rev-vdW-DF2 gives Ru5RhAl6 (Cmmm) an electronic density of states near the Fermi level (within about 0.4 eV) of 0.670 states/eV per atom.

PBEsol gives CoRh2Se4 (C2/m) (+3.6% shear strain between [001] and [010]) an average nearest-neighbor distance of 2.418 Å, a minimum distance from Rh to its nearest neighbors of 2.422 Å and a maximum distance from Rh to its first-shell neighbors of 2.740 Å.

r2SCAN+D4 predicts that AgAl<sub>3</sub>P<sub>2</sub>Se<sub>2</sub> (P-4m2) (remark: doubtful) has a harmonic mean of the directional hole effective masses of 0.587 m0.

HISS predicts that HfPdNiAl (F-43m) has a mean atomic volume of 15.1 A^3/atom.